Simulation summary

crystal; space group; system; method; result
MnPt2Ni9; #10; -; PBEsol; "lattice parameter along the a axis 5.054 Å; b lattice parameter 3.567 Å; c-axis lattice parameter 7.993 Å"
6R-PbI2; -; isolated sheet, 1 layer; HSE06@PBE; VBM depth below vacuum 6.79 eV
Ni3Zn2O8; #186; -; PBE; calculated highest occupied to lowest unoccupied eigenvalue gap 0.151 eV
LaOI; P4/nmm; neutral Li interstitial, 24-atom cell, from the pure elements; PBEsol; defect formation energy 0.83 eV
Sc2InAlN4; #47; -; PBEsol; E_f -1.48 eV/atom
W3GeSi5; #42; (010) surface plane, 20.7 Å film; PET-OMat-S (machine-learned potential); specific surface energy 2.02 J/m2
CdAl2; -; thin (100)-oriented layer, about 7 Å thick ({110} on the underlying cubic axes), with Li for the outermost Cd; PBEsol; work function Φ 3.76 eV
InGaPSb; #156; under +2% of biaxial strain in the (0001) plane (on the ordered crystal's own axes); r2SCAN+SOC; DOS within ~0.4 eV of E_F 0.128 states/eV per atom